Calculated properties

When gaseous Bi(SiH3) (name: (silyl)bismuth) is calculated with ωB97X-D3(BJ), the zero-point vibrational energy is 0.664 eV, the lowest vibrational frequency in the harmonic approximation is 309 1/cm and the highest vibrational frequency in the harmonic approximation is 2233 1/cm. When nitrogen in an interstitial position (N_i) in MgAl2O4 spinel is calculated with HSE06 (remark: a lower state may be missing; the host's gap may be too narrow; this method missed its lab check), the (−/3−) charge transition level above the VBM is 5.90 eV and the (−/3−) charge transition level below the CBM is 1.28 eV. We ran r2SCAN on an In atom (bonded to 4 O; to 5 O without the defect; 3.78 Å from the defect) at an O vacancy (charge 0; the missing O was bonded to 1 In, 1 Ga and 1 Zn; nearest metals Ga at 1.4 Å, Zn at 1.8 Å, In at 2.2 Å, Zn at 3.0 Å and In at 3.5 Å) in a-InGaZnO4 (low density, 5.24 g/cc) (remark: such values missed their lab check, which had only other elements; a learned potential made the glass) and found that its QCC C_Q for In-115 is 197 MHz and its asymmetry η_Q of the quadrupole coupling tensor is 0.75. When interstitial H in amorphous In-Ga-O with an In/Ga atomic ratio of 1/2 is calculated with HISS (remark: a learned potential made the glass; the activation energy is too high, to judge by measurements), the standard deviation among samples of the long-range migration barrier measured from the deepest site, charge +1 is 0.26 eV. We ran ωB97M-V//ωB97X-D3(BJ) on the gas-phase ion-pair formation e⁻ + Ta(NtBu)Cl → TaCl⁻ + NtBu⁺ (rearranged) + e⁻ (remark: not checked against measurements; includes a large, rough spin-orbit shift; spin-contaminated) and found that its reaction threshold energy from thermochemistry at 0 K is 10.63 eV. We ran G0W0 from r2SCAN + r2SCAN relaxation energies on As on Al's site in InAl7N8 (space group Cm) (an ordered alloy, on the 2a site with 4 N neighbours at a mean 1.91 Å) (remark: the host's gap may be too narrow; not converged with the cell's size; not checked against measurements) and found that its (2+/0) charge transition level above the VBM is 3.01 eV. We ran HSE06 on a carbon–boron defect pair (C_i–B_Si) in diamond cubic Si (space group Fd-3m) (charge 0, spin 1/2, about C2v symmetry, nucleus: Si with 4 Si at 2.34 to 2.36 Å, 6.57 Å from the atom with the most spin, mean of 4 alike) and found that its Voronoi spin population of the atom is 0.005 electrons, its l = 0 projected spin population in the atom's PAW sphere is 0.001 electrons and its l = 1 component of the spin population in the atom's PAW sphere is 0.001 electrons. When an O atom (bonded to 1 In, 1 Ga and 2 Zn; 3.93 Å from the defect) at interstitial H (charge +1; as a hydroxyl; nearest metals Zn at 2.4 Å, Ga at 2.5 Å, Zn at 2.7 Å, Zn at 2.7 Å and Zn at 2.7 Å) in amorphous oxide with a metal composition of In:Ga:Zn = 1:1:4 is calculated with r2SCAN (remark: not checked against measurements; a learned potential made the glass; includes a lasting rearrangement of the glass; without the cell's charged background, about 0.2 eV higher per unit of positive charge; with the core hole its sign may differ), the O 1s BE shift (initial state only) vs. mean O BE of the defect-free film is -0.07 eV and the initial-state ΔBE(O 1s) vs. the same atom without the defect is 0.12 eV. We ran PBEsol on ZnS in the wurtzite structure (at the equilibrium lattice parameters) (remark: not checked against measurements) and found that its thickness-extensional coupling factor squared, k_t² is 0.2 %. We ran r2SCAN on a Ga atom (bonded to 5 O; 3.01 Å from the defect) at interstitial H (charge +1; as a hydroxyl; nearest metals In at 2.5 Å, Ga at 2.5 Å, In at 2.6 Å, Ga at 3.0 Å and Ga at 3.0 Å) in amorphous oxide with a metal composition of In:Ga:Zn = 1:2:1 (remark: not checked against measurements; a learned potential made the glass; includes a lasting rearrangement of the glass; without the cell's charged background, about 0.2 eV higher per unit of positive charge; with the core hole its sign may differ) and found that its Ga 1s BE shift (initial state only) vs. mean Ga BE of the defect-free film is -0.32 eV and its initial-state ΔBE(Ga 1s) vs. the same atom without the defect is -0.04 eV. When the reaction Ir(CH2CHCHCH2)Cp(g) → Ir(s) + 25/4 C(s) + 11/4 CH4(g) is calculated with RPBE//rev-vdW-DF2 (remark: this method missed its lab check, putting depositions too far uphill), the ZPE-uncorrected reaction energy (electronic energies only) is -4.21 eV, the Δ_rG at 200 °C, p_i = 1 bar for every gas is -5.20 eV, the Δ_rG at 300 °C, p_i = 1 bar for every gas is -5.38 eV and the Δ_rG at 400 °C, p_i = 1 bar for every gas is -5.56 eV. We ran a collision-limit estimate on r2SCAN-D4//PBE0-D3(BJ) on the gas-phase reaction SeH(OMe) → SeH + OMe (remark: not checked against measurements) and found that its upper limit of log10 k∞ (k∞ in s⁻¹) at 200 °C is -4.3, its upper limit of log10 k∞ (k∞ in s⁻¹) at 300 °C is -0.5 and its upper limit of log10 k∞ (k∞ in s⁻¹) at 400 °C is 2.1. When AuTe2I (space group Pmma) (r2SCAN structure, axes b < c < a) is calculated with r2SCAN with spin–orbit coupling + Boltzmann transport with a constant mean free path (remark: not checked against measurements; without dispersion, so weakly bound layers or chains may lie too far apart; its Fermi surface is small, so slight doping could change this greatly), the orbital MR (B ⊥ I, Bλ = 100 T nm, three-axis average) is 2.8 %, the orbital MR (B ⊥ I, Bλ = 1000 T nm, three-axis average) is 150 %, the longitudinal orbital MR (three-axis average, field × mean free path = 100 T nm) is 0.36 % and the longitudinal orbital MR (three-axis average, field × mean free path = 1000 T nm) is 3.1 %. We ran rev-vdW-DF2 on OH adsorbed on the Co/Si termination of CoSi(100) (remark: this method missed its lab check) and found that its E_form using H2O gas and H2 gas as references is -0.85 eV. When a polycrystalline fcc Al interconnect line with a 1 nm nonconducting liner (trench twice as deep as wide, 295 K, diffuse walls, no grain boundaries) is calculated with r2SCAN + a Boltzmann-Landauer line model (remark: not checked against measurements; some of the line model's inputs missed their lab checks), the resistance per unit length for a 12 nm wide trench is 254 Ω/μm. We ran r2SCAN+rVV10 on the reaction MoO2Cl2 → MoO2Cl* + Cl* at a full inhibitor layer of trichloro(propyl)silane (bound by Si(nPr)Cl3 → SiC3H7* + 3 Cl*; 2.0 per nm²), less one molecule per cell, on clean (110) surface of molybdenum (in-plane cell area 1.54 nm²) (remark: not checked against measurements; the inhibitors move aside, over an unknown barrier; the reference layer relaxed to a lower form) and found that its ΔE_r for forming the adsorbed products from the non-interacting reactants is -4.45 eV. When the transformation of Ge(OH)3(OGeF2(OH)) into GeF2(OH)(OOH) and Ge(OH)4 by reaction with H2O2 under aqueous conditions (purely implicit solvation in pure water, undissociated molecules at 1 M) is calculated with r2SCAN-D4/SMD//B3LYP-D4 (remark: checked against only a few measurements), the reaction free energy at 25 °C is 20.9 kJ/mol. We ran RPBE on r2SCAN geometries on Sc_Cu at the (111) extrinsic stacking fault in Cu (space group Fm-3m) (remark: not checked against measurements) and found that its segregation energy at the site closest to the fault plane (negative = bound) is -0.041 eV. We ran r2SCAN on a Ga atom (bonded to 5 O; to 6 O without the defect; 3.66 Å from the defect) at an O vacancy holding one H (charge +1; as H on metal; the missing O was bonded to 1 In and 2 Ga; nearest metals Ga at 2.1 Å, Ga at 2.4 Å, In at 2.7 Å, Zn at 3.2 Å and Zn at 3.2 Å) in amorphous oxide with a metal composition of In:Ga:Zn = 2:1:2 (remark: such values missed their lab check; a learned potential made the glass) and found that its ⁷¹Ga C_Q is -13.2 MHz and its asymmetry η_Q of the quadrupole coupling tensor is 0.35. When a superlattice of alternating (001) layers of perovskite SrTiO3 and SrZrO3 (unstressed stack of alternating 1- and 1-cation-plane slabs, Pc) is calculated with PBEsol (remark: not checked against measurements), the ω_min of the optical phonons at Γ (40-atom cell, nonanalytic term excluded) is 31 1/cm and the highest zone-centre optical phonon frequency in the 40-atom cell without LO-TO splitting is 805 1/cm. We ran ωB97M-V//ωB97X-D3(BJ) on gaseous TeF6 (name: tellurium hexafluoride) and found that its energy of the optimised cation relative to the vertically ionised molecule is -1.14 eV and its negative-ion energy change on relaxing from the neutral's geometry is -1.36 eV. We ran rev-vdW-DF2 on cyclo[CCCHCHCHCH]* on Ru(10-11) (remark: this method missed its lab check) and found that its E_form using CH4 gas and H2 gas as references is 4.75 eV. When Al(CH3CH(CH2)CH3)(acac) adsorbed on Al/Rh-terminated RhAl(110) (acac: acetylacetonate) is calculated with rev-vdW-DF2, the adsorbate Al–O bond length is 1.88 Å and the longest C-O bond length in the adsorbate is 1.45 Å. We ran ωB97M-V//ωB97X-D3(BJ) on the reaction SiHClI(g) + e⁻ → SiHI⁺(g) + Cl⁻(g) + e⁻ (remark: not checked against measurements) and found that its reaction threshold energy from thermochemistry at 0 K is 8.45 eV.